First-principles data

Task: estimate the HSE06@PBE result for a two-dimensional (2D) nanosheet of ordered GeSe₀.₅Te₀.₅.
Answer: calculated lowest direct bandgap 0.990 eV

Q: What does GW (G0W0 from PBE) give for VSbO₅ (space group Amm2, #38) (+6.75% [001]/[010] shear strain)?
A: The calculated lowest direct bandgap is 2.692 eV.